- Zr13Zn2 (P-1): r²SCAN shear modulus 39.5 GPa, elastic modulus 104 GPa, Poisson's ratio 0.32, mass density 6.61 g/cc, bulk modulus B 96.6 GPa, A_U 0.31
- Ge₃Mg₂Ni₄Zn (P4̄m2, #115): r²SCAN shear modulus 20.8 GPa, elastic modulus 59.0 GPa, Poisson's ratio 0.42, mass density 6.45 g/cc, bulk modulus B 112 GPa, A_U 2.4
- Mg₂Rh₃Sb (P3̄m1, #164): r²SCAN shear modulus 75.1 GPa, elastic modulus 194 GPa, Poisson's ratio 0.29, mass density 8.70 g/cc, bulk modulus B 155 GPa, A_U 0.33
- Np₂Si₄Tc₃ (P2₁/c, #14): r²SCAN shear modulus 81.5 GPa, elastic modulus 207 GPa, Poisson's ratio 0.27, mass density 9.65 g/cc, bulk modulus B 147 GPa, A_U 0.21
- O₄V₂Zn (I4₁/a, #88): r2SCAN+U shear modulus 71.7 GPa, elastic modulus 191 GPa, Poisson's ratio 0.33, mass density 5.16 g/cc, bulk modulus B 188 GPa, A_U 0.20; vs measured: O4V2Zn (spinel, Fd-3m): density = 5.17 g/cm³ (X-ray density)
- C₂₂H₂₆CdN₈O₆ (P1̄, #2): r2SCAN+rVV10 shear modulus 5.7 GPa, elastic modulus 15.4 GPa, Poisson's ratio 0.36, mass density 1.79 g/cc, bulk modulus B 17.6 GPa, A_U 5.8
- CuRhSr (Imma, #74): r²SCAN shear modulus 33.5 GPa, elastic modulus 89.4 GPa, Poisson's ratio 0.33, mass density 7.60 g/cc, bulk modulus B 89.4 GPa, A_U 0.36
- Ge₂Ru₃SiZr₃ (P6̄2m, #189): r²SCAN shear modulus 103 GPa, elastic modulus 262 GPa, Poisson's ratio 0.28, mass density 8.52 g/cc, bulk modulus B 195 GPa, A_U 0.10
- Cu₄Ni₃Zn₂ (C2/m, #12): r²SCAN shear modulus 60.3 GPa, elastic modulus 162 GPa, Poisson's ratio 0.34, mass density 9.09 g/cc, bulk modulus B 172 GPa, A_U 1.9
- AuNiPt₄ (P4/mmm, #123): r²SCAN shear modulus 67.4 GPa, elastic modulus 185 GPa, Poisson's ratio 0.37, mass density 19.2 g/cc, bulk modulus B 234 GPa, A_U 0.43
- Y2CoAl8 (P4/mmm): r²SCAN shear modulus 76.0 GPa, elastic modulus 179 GPa, Poisson's ratio 0.18, mass density 3.84 g/cc, bulk modulus B 92.6 GPa, A_U 0.01
- Ca₃GaZn₂ (P3̄m1, #164): r²SCAN shear modulus 26.3 GPa, elastic modulus 64.4 GPa, Poisson's ratio 0.22, mass density 3.65 g/cc, bulk modulus B 39.0 GPa, A_U 1.2
- Ba₃F₁₀Hf (Cmcm, #63): r²SCAN shear modulus 27.0 GPa, elastic modulus 71.2 GPa, Poisson's ratio 0.32, mass density 5.84 g/cc, bulk modulus B 65.1 GPa, A_U 0.04
- CsInSe₂ (C2/c, #15): r2SCAN+rVV10 shear modulus 9.9 GPa, elastic modulus 26.1 GPa, Poisson's ratio 0.32, mass density 4.78 g/cc, bulk modulus B 23.9 GPa, A_U 0.70
- Bi₂Nb₂O₉Sr (Cmc2₁, #36): r²SCAN shear modulus 54.6 GPa, elastic modulus 131 GPa, Poisson's ratio 0.20, mass density 7.13 g/cc, bulk modulus B 71.0 GPa, A_U 0.29; vs measured: density = 7.293 g/cm³ (orthorhombic Aurivillius, ceramic, X-ray density, XRD Rietveld refinement)
- ordered Ge₀.₄₃₇₅Si₀.₅₆₂₅ (Pm, #6): r²SCAN shear modulus 63.8 GPa, elastic modulus 153 GPa, Poisson's ratio 0.20, mass density 3.73 g/cc, bulk modulus B 86.0 GPa, A_U 0.26